DFT results

elementary step TiF4* + H* → TiF3* + HF* on N/Ti-terminated TiN(100) by rev-vdW-DF2 (remark: freeing the products takes more than this barrier; a reactant or product has no intact minimum) → breaking Ti-F bond distance at the TS 3.72 Å, forming F-H bond distance at the TS 0.99 Å, abs(ν_imag) at the TS, rigid slab 67 cm^-1, net Bader charge of the adsorbate at the transition state -0.46 e, ΔZPE‡ (forward) 0.08 eV